- La$_2$RhPdZn in P2$_1$/m: r²SCAN mean Bader basin volume V$_{Bader}$ of La 23.6 Å³, mean Bader basin volume V$_{Bader}$ of Rh 23.4 Å³, mean Bader basin volume V$_{Bader}$ of Pd 28.1 Å³, mean Bader basin volume V$_{Bader}$ of Zn 17.1 Å³
- Mg$_2$Ag$_6$Ga in P4$_2$/mnm: r²SCAN mean Bader basin volume V$_{Bader}$ of Mg 6.0 Å³, mean Bader basin volume V$_{Bader}$ of Ag 21.0 Å³, mean Bader basin volume V$_{Bader}$ of Ga 16.9 Å³
- Ca3Mg2Rh in C2/c: r²SCAN mean Bader basin volume V$_{Bader}$ of Ca 17.9 Å³, mean Bader basin volume V$_{Bader}$ of Mg 27.9 Å³, mean Bader basin volume V$_{Bader}$ of Rh 53.9 Å³
- AgGeTeSe in P4mm: r2SCAN+rVV10 mean Bader basin volume V$_{Bader}$ of Ag 20.1 Å³, mean Bader basin volume V$_{Bader}$ of Ge 18.9 Å³, mean Bader basin volume V$_{Bader}$ of Te 31.3 Å³, mean Bader basin volume V$_{Bader}$ of Se 26.5 Å³